* (101)-oriented α-cristobalite SiO$_2$ with a single-silanol surface concentration of 4.9 × 10¹⁴ cm⁻², C atom (in C3H7O2V; bonded to 3 H and C; one of 2 alike) of the adsorbed product of the step O-VO(OiPr)2* + H → O-VO(OiPr)* + iPrOH (earlier: VO(OiPr)3 binds at O-H and loses OiPr as iPrOH), coverage 0.61 per nm²: HSE06 ΔSCF on r²SCAN+rVV10 geometries (remark: its lab check passed, but had no case like this; the product may have lower forms) binding energy E$_b$ of the carbon 1s level with respect to the vacuum level of the surface without adsorbates (calibrated to one measured line) 289.95 eV
* clean m-HfO$_2$($\bar{1}$11), C atom (in C4H10Ga; bonded to 2 H, C and Ga; one of 2 alike) of the adsorbed product of the step GaEt3 → GaEt2* + Et*, coverage 0.76 per nm²: PBEsol ΔSCF on r²SCAN+rVV10 geometries (remark: its lab check passed, but had no case like this; the product may have lower forms) binding energy E$_b$ of the carbon 1s level with respect to the vacuum level of the surface without adsorbates (calibrated to one measured line) 289.12 eV